Cl4HgIn2Pb(010) slab (C2/m), 8.7 Å thick film
functional: PBEsol
ionisation energy: 5.16 eV

TiPtAuCu (I-4m2), (100) surface, 7.8 Å film
functional: PBEsol
work function: 5.09 eV

Co8RhS8 (I4/mmm), iron substituting for cobalt (Fe_{Co}), site fraction 1/16
functional: HSE06
remark: doubtful: the cell isn't fully relaxed
density of states within about 0.4 eV of the Fermi energy: 0.312 states/eV per atom

RhY4 (I-42d), cobalt substituting for rhodium (Co_{Rh}), site fraction 1/6
functional: HISS
remark: doubtful
density of states within about 0.4 eV of the Fermi energy: 0.737 states/eV per atom
spin polarization around the Fermi energy: 9.75 %
net magnetic moment of the simulation cell (spin only): 5.37 Bohr magnetons
max. atomic spin moment ms: 1.316 Bohr magnetons

C5Ta4Ti (R-3m), silicon substituting for carbon (Si_{C}) (site 2 of 3), site fraction 1/20
functional: r2SCAN+SOC
density of states within about 0.4 eV of the Fermi energy: 0.296 states/eV per atom

Co2V2O7 (C2/m), (010) surface, 8.5 Å film
functional: HSE06
ionisation energy: 7.21 eV

NiAs-type AlP (P63/mmc)
functional: HSEsol
density of states within about 0.4 eV of the Fermi energy: 0.117 states/eV per atom

Ga6HfV6 (Immm), neutral hafnium antisite on the vanadium site (Hf_{V}) (site 2 of 2), 26-atom supercell
functional: r²SCAN
density of states within about 0.4 eV of the Fermi energy: 0.774 states/eV per atom

As3GeLa2Pd4 (C222)
functional: rev-vdW-DF2
density of states within about 0.4 eV of the Fermi energy: 0.417 states/eV per atom

BiSBr (P21/m), sheet, 5 layers
functional: rVV10
harmonic average of the effective mass of holes over crystal directions: 1.714 m₀

Pb3Mn3P2TeO14 (P321), neutral O vacancy (site 1 of 3), 46-atom cell
functional: r2SCAN+rVV10
remark: not the ground state
net magnetic moment of the simulation cell (spin only): 30 Bohr magnetons
max. atomic spin moment ms: 4.229 Bohr magnetons

Ag3Ga4Sr (P4/mmm)
functional: PBEsol
density of states within about 0.4 eV of the Fermi energy: 0.401 states/eV per atom

full-Heusler InNi2Zr
functional: PBEsol
density of states within about 0.4 eV of the Fermi energy: 0.733 states/eV per atom

Pd2Ti (I4/mmm), tin substituting for titanium (Sn_{Ti}), site fraction 1/9
functional: PBEsol
substitution energy: 0.28 eV

MgSc2Sn2(100) slab (P4/mbm), 3.7 Å thick film
functional: HSE06
remark: doubtful: it includes the strain energy of another functional's geometry
surface formation energy: 1.18 J m-2

Mg3Zr4 (P63/m), (0001) surface, 12.4 Å film
functional: r2SCAN+rVV10
work function: 4.12 eV